Calculated properties

With PBEsol+U, we obtain for Mg6NiO8 in #225 a bulk elastic modulus of 151 GPa.
Calculations on Ac2Cu2O5 in C2/m with GGA-PBEsol yield a bulk elastic modulus of 119 GPa.
With GGA-PBEsol, we obtain for GaB2P3 in #44 a bulk elastic modulus of 133 GPa.
Calculations on Li2AlGaSe4 in #7 with PET-OMat-S (machine-learned potential) yield a bulk elastic modulus of 36 GPa.
With r²SCAN, we obtain for Be3HgTe4 in #215 a bulk elastic modulus of 54 GPa.
Calculations on GaAl4P2As3 in #44 with PET-OMat-S (machine-learned potential) yield a bulk elastic modulus of 71 GPa.
Calculations on RbK2NbO4 in #121 with GGA-PBEsol yield a bulk elastic modulus of 31 GPa.
Calculations on HfTa3WC5 in #107 with GGA-PBEsol yield a bulk elastic modulus of 332 GPa.
With GGA-PBEsol, we obtain for PtNiCuRu in #44 a bulk elastic modulus of 252 GPa.
Calculations on ordered AlP0.5Sb0.5 in #31 with GGA-PBEsol yield a bulk elastic modulus of 67 GPa.
With SevenNet-0 (machine-learned potential), we obtain for Ca2RuRhO6 in #12 a bulk elastic modulus of 141 GPa.
Calculations on Sn2GeN4 in Imma with r²SCAN yield a bulk elastic modulus of 199 GPa.